First-principles data

LiZrAlC2 (P2/m, No. 10) was studied in DFT-r2SCAN, where its density equals 4.38 g/cm³, its energy above competing phases equals 150 meV/atom, its cohesive energy equals 5.61 eV/atom and its states at Fermi level equals 0.06 per eV per atom. Within rev-vdW-DF2, NF3 (I-43m) is found to have a density of 1.61 g/cm³ and an energy above competing phases of 10 meV/atom. Within r2SCAN+U, CuMoO2 (R-3m, No. 166) is found to have a formation energy of -1.43 eV/atom. The (110) surface plane of ScSbTe (P4/nmm, No. 129) was studied in DFT-r2SCAN, where its work function equals 4.50 eV. Within r2SCAN+rVV10, Tl5SrTiNbSe8 (P21) is found to have a shear modulus of 8 GPa and a Young's modulus of 21 GPa. Within DFT-r2SCAN, SiB4O8 (Pba2) is found to have a density of 2.82 g/cm³, an energy above competing phases of 58 meV/atom and a cohesive energy of 6.61 eV/atom. Within linear response in r2SCAN, Ac3Os (R-3c, No. 167) is found to have an electron-phonon coupling λ in r2SCAN of 0.32. Within TASK, RbKPdP2 (Cmc2_1, No. 36) is found to have a calculated excess of the least direct gap over the band gap in TASK of 0.20 eV. Within DFT-r2SCAN, Mg6SiO8 (Fm-3m) is found to have a volume of 9.6 Å³/atom. Within DFT-HSE06, Sr4HfN4 (P-1) is found to have a calculated band gap of 1.75 eV. Li2Sc2CO2 (R-3m, No. 166) was studied in r2SCAN, of the electrons alone, at long wavelengths, where its birefringence equals 0.951 and its refractive index equals 2.802. Within DFT-r2SCAN, the (101) surface of Sr4AgHgSnSb (P4/mmm) is found to have an ionization energy of 2.67 eV. Within r2SCAN, for the best-conducting or the mean polarisation, W4N8H7 (R3m, No. 160) (remark: above a zero of ε1 at 0.72 eV that is too damped to count) is found to have an energy of the lowest plasmon for the best-conducting or the mean polarisation of 5.66 eV. Sr2EuNb4O8Te (P2_1/m, No. 11) (temperature: 300) was studied in DFT-r2SCAN, where its share of the heat-carrying phonons' scattering that is by four-phonon collisions at 300 K by the Boltzmann equation in r2SCAN equals 4.6 % and its free path beyond which half of the heat is carried at 300 K by the Boltzmann equation in r2SCAN equals 19.6 nm. Within r2SCAN+rVV10, DyInI3Br (P21/c) is found to have an energy above competing phases of 29 meV/atom. Sc2CrC3 (P6_3/mmc, No. 194) was studied in DFT-PBEsol, where its formation energy equals -0.44 eV/atom. Within r2SCAN+U, PbFe2O4 (P2_1, No. 4) is found to have a largest atomic moment of 3.70 μB, a magnetisation of 0.00 T and a lead of parallel spins over the best other order of -288.5 meV per magnetic atom. AgMg2GaS4 (I-42m) was studied in DFT-r2SCAN, where its bulk modulus equals 63 GPa. Within DFT-r2SCAN, Co3NiSi4 (R3, No. 146) is found to have a volume of 10.6 Å³/atom. Within r2SCAN+U, the (10-14) surface of Ni2Mn2Cr2O9 (P-3c1) is found to have a surface energy of 1.63 J/m2. Within a thermal average over PBEsol's bands (fitted to HSE06's, with spin-orbit coupling), WMoSe4 (P-6m2, No. 187) (carriers: holes) is found to have a holes' conductivity mass on HSE06's bands of 0.524 mₑ. LiPN2 (I-42d) (carriers: holes) was studied in full matrix elements in PBEsol, on HSE06's bands, where its hole mobility from full matrix elements equals 52 cm²/(V s). Within DFT-HSE06, BaZnBe2(BO3)2F2 (P-3, No. 147) is found to have a calculated least direct gap of 7.44 eV, a calculated band gap with spin-orbit coupling of 7.15 eV, a density of 4.39 g/cm³ and an energy above competing phases of 5 meV/atom. Within DFT-r2SCAN, the (100) surface plane of Sm2Au9Al3 (C2/c, No. 15) is found to have a work function of 4.61 eV.